hexagonal Nb4AuB2S (space group P-6m2) by r2SCAN meta-GGA → product of resistivity and electron mean free path along the least favourable axis 20.7 ×10⁻¹⁶ Ω m²
orthorhombic CoGe3 (space group Cmce) by r2SCAN meta-GGA → product of resistivity and electron mean free path along the least favourable axis 23.7 ×10⁻¹⁶ Ω m²
TbIr4B4 (space group P42/n) by r2SCAN meta-GGA → product of resistivity and electron mean free path along the least favourable axis 52.3 ×10⁻¹⁶ Ω m²
orthorhombic Pd3Sn2Sb (space group Cmcm) by r2SCAN meta-GGA → product of resistivity and electron mean free path along the least favourable axis 15.4 ×10⁻¹⁶ Ω m²